CaPb2Br6 (C2/m), sheet, 2 layers | r²SCAN+rVV10 | IP: 7.20 eV
HfZrBi (Pnma), Pb substituting for Bi, 1 in 8 | SevenNet-l3i5 (machine-learned potential) | substitutional energy: 0.26 eV
Ir₃ZnGa₂ (P4/mmm) | r²SCAN+SOC (remark: doubtful: it includes the strain energy of another functional's geometry) | E_f: -0.39 eV per atom
Pd₂AuSe₃ (P3̄m1), Bi_Au defect, substituted fraction x = 1/6 | HISS | density of electronic states g(E) within roughly 0.4 eV on either side of the Fermi level: 0.107 states/eV per atom
Ba2AuP, (110) film, about 8 Å thick (on the ordered crystal's own axes), with Sb for the outermost P | HISS | calculated direct gap Eg,dir: 0.509 eV
Mg₂Cd₄Y₃Ag₃ (Imm2) | DFT-LDA (remark: doubtful: it includes the strain energy of another functional's geometry) | mixing enthalpy with respect to F4̄3m Mg₂YAg and F4̄3m Cd₂YAg: 2.395 meV atom⁻¹
Pd₂Ge₃ (Pnma), Co_Pd defect (6-fold site), 12.5% Co doping | HSE06 hybrid DFT | density of electronic states g(E) within roughly 0.4 eV on either side of the Fermi level: 0.233 states/eV per atom
Cu₂MoCl₆ (R3̄) | HSE06+D3(BJ) (remark: doubtful: it includes the strain energy of another functional's geometry) | E_f: -0.83 eV per atom
(110) ScHfRuCo surface (F4̄3m), d_slab = 4.4 Å | HSE06 hybrid DFT | density of electronic states g(E) within roughly 0.2 eV on either side of the Fermi level: 0.472 states/eV per atom
(110) Mn₅Fe₂Ni₃ surface (Cmmm), d_slab = 9.3 Å | HSE06 hybrid DFT | density of electronic states g(E) within roughly 0.2 eV on either side of the Fermi level: 0.134 states/eV per atom | spin polarization near the Fermi level: 54.49 % | maximum spin magnetic moment on a single atom: 4.151 μB
MnGaGe (P4/nmm), Cu substituting for Ga, 1 in 8 | DFT (PBEsol) | density of electronic states g(E) within roughly 0.4 eV on either side of the Fermi level: 0.484 states/eV per atom | spin polarization near the Fermi level: -24.79 % | cell spin magnetic moment: 14.96 μB | maximum spin magnetic moment on a single atom: 1.992 μB
VIr₆Rh (P4/mmm), Hᵢ[0] defect, supercell size: 32 atoms | DFT (PBEsol) | density of electronic states g(E) within roughly 0.4 eV on either side of the Fermi level: 0.893 states/eV per atom
Ge (P43212), (100) surface, 5.9 Å film, hydrogen-capped | HSE06 hybrid DFT | calculated direct gap Eg,dir: 2.029 eV
fluorite-type PtSn₂, Cr_Pt defect, substituted fraction x = 1/8 | SevenNet-0 (machine-learned potential) | substitutional energy: 1.59 eV
SrPb4Se5 (Immm), (010) surface, 9.2 Å film | HSEsol | IP: 4.88 eV
TaSn2S6 (C2/m), sheet, 2 layers | DFT (PBEsol) | density of electronic states g(E) within roughly 0.2 eV on either side of the Fermi level: 0.182 states/eV per atom